Simulation summary

- SnVS₄ (P6̄m2): MACE-MPA-0 (machine-learned potential) (remark: doubtful: it includes the strain energy of another functional's geometry) energy of formation -0.37 eV per atom
- CdS (P6₃mc): PBE+D3 computed band gap 1.13 eV [experiment: CdS (phase not stated): band gap 2.4 eV (bulk macrocrystals)]
- Tm₆Ni₁₃Cu₄ (Im3̄m): PBE volume 14.9 Å³ per atom
- ScB₃N₄ (Imm2): r2SCAN+rVV10 density of states within about 0.2 eV of the Fermi level 0.076 states/eV per atom
- InGaAl₄N₆ (Cm): PBEsol lattice constant a 11.71 Å, lattice constant b 3.185 Å, lattice constant c 7.563 Å, density 4.587 g/cm³, mean distance to the nearest neighbour 1.914 Å, β of the conventional cell 104.9 °
- Na2HgI4 (I-4), +1% biaxial strain in the (001) plane: r2SCAN mean electron mass 0.55 electron masses
- HfTiZr₂O₈ (P4̄2m), -1.5% uniaxial strain along [001]: PBE mean transverse strain 0.440 %
- SbS2 (C2/c): PBEsol density 4.442 g/cm³, mean distance to the nearest neighbour 2.521 Å, lattice constant a 15.02 Å, lattice constant b 5.762 Å, lattice constant c 6.634 Å, β of the conventional cell 104.4 °